Simulation summary

With r2SCAN, we obtain for diffusive transport of iridium along the Rh(111)/TiN(111) coincidence interface (TiN terminated by Ti) (16:13 surface unit cells, twist angle 13.9°, in-plane strain in TiN of -0.4% and -0.4%) (remark: this method missed its lab check; an idealized interface; metastable, as the host can rebuild around the defect) a diffusion barrier of the Ir_RhV_Rh pair along [-101] of 2.00 eV and a diffusion barrier of the Ir_RhV_Rh pair along [1-21] of 2.00 eV.